First-principles data

Formula  Space group  Case  Theory  Remark  Result
W2C  P-31m, No. 162  point defect O_i, at 1 bar O2, assuming no compound formation  r2SCAN+rVV10 on rescaled r2SCAN geometries  not checked against measurements  log10 of the oxygen solubility (atoms per host atom) at 800 °C -2.3
NiSi2  Fm-3m, No. 225  point defect O_i, at 1 bar O2, assuming no compound formation  DFT (r2SCAN)  not checked against measurements; beyond the dilute limit, so only a formal value  log10 of the oxygen solubility (atoms per host atom) at 100 °C 9.2; log10 of the oxygen solubility (atoms per host atom) at 400 °C 3.3; log10 of the oxygen solubility (atoms per host atom) at 800 °C 0.6